Simulation summary

Formula & Space group & Case & Theory & Result \\
\hline
BiSbSe3S & #8 & - & r2SCAN+rVV10 & volume per atom 26.8 Å^3/atom \\
Ag2HgO2 & #14 & - & r2SCAN+rVV10 & B0 43 GPa \\
Y3AlTe4Se2 & #36 & temperature: 900, bands: hse06, carriers: holes, doping: 19 & r2SCAN's bands fitted to HSE06's (with spin-orbit coupling) & input bandgap (HSE06+SOC) 1.51 eV \\
La2W3O12 & #60 & - & r2SCAN0 & electronic dielectric constant 2.43; min ω_opt(Γ) 26 cm-1; highest zone-centre vibrational frequency including the LO shift 1042 cm-1 \\
AgMn4O8 & #10 & - & DFT (r2SCAN) & formation energy per atom -1.84 eV/atom \\
Sc12C5S7 & #162 & - & DFT (PBEsol) & electron-phonon resistivity at 300 K 28.0 μΩ cm \\
Si3P4 & #12 & - & hybrid DFT (HSE06) & calculated minimum direct energy gap 0.92 eV; density ρ 2.25 g/cc; formation energy with respect to competing phases 71 meV/atom \\
Zn4In3AlP4Te4 & R3m & - & DFT (r2SCAN) & calculated electronic band gap 1.08 eV \\